- TiSi3C4 in P3m1, -3% uniaxial strain along [11-20]: PET-OMAD-S (machine-learned potential) volume per atom 10.8 A^3/atom